hexagonal Mo3NaSe3 (space group P63/m, hexagonal)
functional: PBE
remark: doubtful: it includes the strain energy of another functional's geometry
formation energy from the elements: -0.63 eV/atom

orthorhombic Zn2CdPdSc2 (space group Amm2, orthorhombic)
functional: PBE
remark: doubtful: it includes the strain energy of another functional's geometry
formation energy from the elements: -0.41 eV/atom

monoclinic yttrium hafnate (space group C2/m, monoclinic)
functional: MACE-MPA-0 (machine-learned potential)
formation energy from the elements: -3.67 eV/atom

rhombohedral bismuth selenide (space group R-3m, rhombohedral)
functional: r²SCAN+D3(BJ)
remark: doubtful: it includes the strain energy of another functional's geometry
formation energy from the elements: -0.44 eV/atom
measured: formation enthalpy -33.45 kcal/mol, or -0.2901 eV/atom (298 K, thermochemical measurement)

Ga5AlSe6, 2D sheet
functional: LAK
remark: doubtful: it includes the strain energy of another functional's geometry
formation energy from the elements: -0.70 eV/atom

Mg3Cd2ZnSe6 (space group Cm)
functional: PBEsol
formation energy from the elements: -0.89 eV/atom

wurtzite silicon carbide
functional: PBE
formation energy from the elements: -0.27 eV/atom
measured: SiC (phase not stated): formation enthalpy -65.3 kJ/mol (298 K, marked uncertain)

rhombohedral Sn2GeSe6 (space group R-3, rhombohedral), 2D sheet, 1-layer
functional: MS2
remark: doubtful: it includes the strain energy of another functional's geometry
formation energy from the elements: -0.31 eV/atom

trigonal ZnMgAsCl (space group P3m1, trigonal)
functional: PBE+D3(BJ)
formation energy from the elements: -0.69 eV/atom

rhombohedral Cu4Pt (space group R-3m, rhombohedral)
functional: LDA
formation energy from the elements: -0.03 eV/atom

orthorhombic SnSiGe2O8 (space group Imm2, orthorhombic)
functional: PBE
remark: doubtful: it includes the strain energy of another functional's geometry
formation energy from the elements: -1.77 eV/atom

Al3Ga5Te4Se2S2, sheet
functional: PBE+D3
remark: doubtful: it includes the strain energy of another functional's geometry
formation energy from the elements: -0.47 eV/atom